Computed values

When a Zn atom (neighbours O at 1.88, 1.92, 1.98 and 2.11 Å; nearest metal Zn at 3.00 Å) in amorphous InGaZnO4 quenched at 270 K/ps (defect-free, quenched sample 7) is calculated with HSE06 ΔSCF on r2SCAN geometries (remark: not checked against measurements; a learned potential made the glass), the Zn 2p core-level binding energy shift relative to the Zn average in the defect-free film is 0.01 eV.